With DFT-PBEsol, we obtain for Lu4Pd3PtBi4 (space group P-43m, cubic) a density ρ of 12.04 g/cc, an average nearest-neighbor distance of 2.828 Å, a lattice parameter a of 6.564 Å and a mean distance between the lutetium site and the 4 closest atoms of 2.842 Å.
With DFT-r2SCAN, we obtain for MgCaAuAg (space group F-43m, cubic) a density ρ of 7.281 g/cc, an average nearest-neighbor distance of 3.013 Å, a lattice parameter a of 6.958 Å and a mean distance between the magnesium site and the 8 closest atoms of 3.013 Å.
Calculations on Sr4Mg4SiGe3 (space group Pm) with DFT-r2SCAN yield a density ρ of 3.742 g/cc, an average nearest-neighbor distance of 2.950 Å, a lattice parameter a of 7.834 Å, a b-axis length of 4.611 Å, a unit-cell parameter c of 8.521 Å and a cell angle beta (conventional cell) of 90.12 degrees.
Calculations on Cs2BaSrAsSb (space group Pmm2, orthorhombic) with DFT-r2SCAN yield a density ρ of 4.022 g/cc, an average nearest-neighbor distance of 3.426 Å, an avg. distance from Sr to its 4 NNs of 3.316 Å and an avg. distance from Ba to its 4 NNs of 3.318 Å.